We ran DFT-r2SCAN on InBBi2 (R3m, no. 160) (keeping the InBSb2 lattice) and found that its density of states within about 0.2 eV of the Fermi level is 0.226 states/eV per atom and its mean Fermi velocity is 5.278 10⁵ m/s.
We ran DFT-PBE on a 2D form of TaMoS2Se2 (in-plane strain: +1%, biaxial) and found that its density of states within about 0.2 eV of the Fermi level is 0.386 states/eV per atom, its energy relative to the unstrained cell is 2.606 meV/atom and its mean in-plane stress, positive in tension is 1.331 N/m.
We ran DFT-PBEsol on Fe2CoPt2 (I4mm, no. 107) and found that its density of states within about 0.2 eV of the Fermi level is 0.789 states/eV per atom, its spin polarisation near the Fermi level is -48.42 % and its largest spin moment on one atom is 2.936 μB.
We ran DFT-PBEsol on Fe7Co (Immm, no. 71) ((001) biaxial strain, ε = +0.5%) and found that its density of states within about 0.2 eV of the Fermi level is 0.837 states/eV per atom, its spin polarisation near the Fermi level is 34.22 %, its largest spin moment on one atom is 2.503 μB, its energy relative to the unstrained cell is 0.678 meV/atom and its mean in-plane stress, positive in tension is 1.946 GPa.
We ran DFT-PBE on Sr2LaTaAs4 (C2/m, no. 12) (uniaxially strained by +1% along [010]) and found that its density of states within about 0.2 eV of the Fermi level is 0.208 states/eV per atom, its energy relative to the unstrained cell is 0.630 meV/atom and its uniaxial stress, positive in tension is 0.766 GPa.
When ScInTe2Se (P2/m) is calculated with DFT-r2SCAN, the density of states within about 0.2 eV of the Fermi level is 0.438 states/eV per atom.
We ran DFT-PBE on TaVN2 (P4/mmm) (at 2.5 GPa) and found that its density of states within about 0.2 eV of the Fermi level is 0.752 states/eV per atom and its mean Fermi velocity is 4.782 10⁵ m/s.
When Ni2PAsSe6 (Cm, no. 8) ((001) biaxial strain, ε = -1.2%) is calculated with rev-vdW-DF2, the density of states within about 0.2 eV of the Fermi level is 0.706 states/eV per atom, the energy relative to the unstrained cell is 2.778 meV/atom and the mean in-plane stress, positive in tension is -1.775 GPa.